trivalent silicon defect bonded to three carbon atoms near the interface of SiO2 on the polar faces of 4H-SiC, 0.8 Å into the 4H-SiC from interface 1, the Si face, (0001), of 4H-SiC against SiO2, total charge 0, reaction: Si• + H2 → Si-H + H by RPBE (remark: one path at one site in one model; the released atom ends up bonded, not free; the same calculation in HSE06 missed its lab check) -> Ea,fwd 0.88 eV, reverse activation energy 1.67 eV, total-energy change from initial to final state -0.79 eV